La3Ni2Ru2P4 (lanthanum nickel ruthenium phosphide) (P-3m1) by r2SCAN meta-GGA -> volume-normalised absorption cross-section of a small spherical particle in water over 400–700 nm 17 μm²/μm³, volume-normalised absorption cross-section of a small spherical particle in water over 700–1350 nm 8.1 μm²/μm³
ScCoCuGa (F-43m) by r2SCAN meta-GGA -> volume-normalised absorption cross-section of a small spherical particle in water over 400–700 nm 17 μm²/μm³, volume-normalised absorption cross-section of a small spherical particle in water over 700–1350 nm 6.6 μm²/μm³